At the r²SCAN level, tetragonal BeCPaSb [P4/nmm, no. 129] shows a formation enthalpy of -0.32 eV/atom. According to GGA-PBEsol, the (0001) surface of trigonal cobalt gallium nitride CoGa4N5 [P3m1, no. 156] (no spin) has a surface formation energy of 1.25 J m⁻². At the HSE level, tetragonal lead manganese titanium oxide Pb8MnTi7O24 [P4mm, no. 99] shows a calculated electronic band gap of 2.23 eV. At the r²SCAN level, AlB2-type B2Mg [P6/mmm, no. 191] shows a root mean square Fermi velocity of 9.21 10⁵ m/s, an a-axis plasma energy ħω_p of 7.29 eV, an unscreened plasma frequency along b of 7.29 eV and a plasma energy along the c direction of 6.74 eV. At the HSE level, orthorhombic Al2MgP4Si [Pmn2_1, no. 31] (temperature: 300, grain: 20) shows a largest principal value of the lattice thermal conductivity tensor at 300 K (HSE06, phonon BTE) of 34.99 W/m·K, an isotropic average of κ_l at 300 K in the absence of isotopic disorder (HSE06 Boltzmann transport calculation) of 35.37 W/m·K, a four-phonon scattering fraction for heat-carrying phonons at 300 K (BTE, HSE06) of 6.4 %, a thermal-conductivity-weighted median phonon mean free path at 300 K from HSE06 BTE calculations of 263.1 nm, a lattice thermal conductivity along the a axis at 300 K from the Boltzmann transport equation with HSE06 of 34.61 W/m·K and a HSE06 phonon thermal conductivity in the b direction at 300 K from Boltzmann transport theory of 34.70 W/m·K. At the r²SCAN+U level, monoclinic calcium manganese aluminum fluoride CaMnAlF7 [P2/m, no. 10] shows a shear elastic modulus of 33 GPa and a Young's modulus of elasticity of 85 GPa. According to HSE, BaCu2O4 [Cmmm] has a magnetization M of 0.00 μ_B/atom. According to r²SCAN, cubic As3Ga4Ge [P-43m, no. 215] has a B_0 of 68 GPa. At the r²SCAN level, SrZn2O3 [Imm2] shows a maximum thickness-extensional electromechanical coupling k_t² of 28.6 %, a piezoelectric charge coefficient d_33 along the direction of its maximum of 38.3 pC/N, a maximum longitudinal piezoelectric stress coefficient of 2.03 C/m2, a maximum effective transverse piezoelectric coefficient e31,f of 2.64 C/m2, a highest longitudinal piezoelectric g constant of 210.6 mV m/N and a maximum piezoelectric energy-harvesting FOM (e31,f)²/(ε_0ε_r) of 52.0 GPa. According to an index that was given by hand, TaW2B3 [Cmcm] (gap: HSE06, wavelength: 248, period: 100, width: 30, height: 150) (remark: with an index that was given by hand) has a wire-grid polarizer extinction ratio at 248 nm of 35.6 dB, a pass-axis transmittance of the wire grid at 248 nm of 43 %, a n_film(248 nm) of 2.40 and a film extinction coefficient at 248 nm of 1.87. At the GGA-PBEsol level, orthorhombic scandium carbide ScC [Immm, no. 71] shows a calculated electronic band gap of 0.00 eV. Measurements on ScC (Fm-3m) find a band gap of 0 eV (a metal, no gap). At the Meep, on r²SCAN level, cubic dysprosium lead antimonide Dy4PbSb3 [Pm-3m, no. 221] shows a wire-grid polarizer extinction ratio at 365 nm of 26.2 dB and a pass-axis transmittance of the wire grid at 365 nm of 66 %.